Formula; Symmetry; Theory; Remark; E_form [eV atom⁻¹]
MgTi5; #187; DFT-r2SCAN; -; 0.06
C2GeSi; #40; DFT-r2SCAN; -; 0.87
Au3Ca2Si; #25; DFT-PBEsol; -; -0.68
GaMgNi2; #123; RPA@r²SCAN; doubtful: it includes the strain energy of another functional's geometry; -0.30
CSc2Zn; #194; DFT-PBEsol; -; -0.38
Pt3Si2; #166; optPBE-vdW; -; -0.33
CoMn4PdV6; #139; DFT (LDA); doubtful: it includes the strain energy of another functional's geometry; -0.19
Cl5FNa2Sn; #8; DFT-r2SCAN; -; -1.77
KLiS; P63/mmc; DFT (LDA); -; -1.31
AgAsNa2; #63; rev-vdW-DF2; doubtful: it includes the strain energy of another functional's geometry; -0.34
HfSSe3Sn; #8; PET-OMat-S+D3(BJ) (machine-learned potential); -; -0.92
Ga2PdRh3; #164; DFT (LDA); doubtful: it includes the strain energy of another functional's geometry; -0.47
CuGa2Ir2MnTi2; #115; DFT-PBEsol; -; -0.60
NbPt2S3Se3; Cm; HSE06+D3(BJ); -; -0.59
Cs3Li3P2; #166; DFT-HSE06; -; -0.47
Au6HgPd; #139; DFT-PBEsol; -; -0.05